Simulation summary

- 3R-LaCuO2(11-20) surface, 5.8 Å thick: PBE valence band maximum below the vacuum level 3.31 eV
- diamond cubic silicon(111) surface, 15.7 Å thick hydrogen-passivated film: LDA (remark: doubtful: it includes the strain energy of another functional's geometry) surface energy referenced to the bulk and molecular H2 0.104 J/m2
- ordered Al0.75In0.25N in No. 215: PET-OMat-S (machine-learned potential) bulk modulus B_0 172 GPa
- ordered WAl0.5Ga0.5B in No. 5: PBE average DOS within approximately ±0.4 eV of the Fermi level 0.215 states/eV per atom
- monoclinic ZrO2 in P21/c, (001) surface, 5.2 Å film: PBEsol valence band maximum below the vacuum level 7.13 eV
- Ti3VO8 in No. 12: PW91 (remark: doubtful) average DOS within approximately ±0.4 eV of the Fermi level 0.291 states/eV per atom, spin polarization near the Fermi level 80.71 %
- MgPbO2 in No. 99, 2D form, N = 2 layers: rev-vdW-DF2 energy of cleavage 0.20 J/m2
- Sb3In2GaSe6Te3, sheet: r2SCAN+rVV10 (remark: doubtful) conduction band minimum below the vacuum level 4.10 eV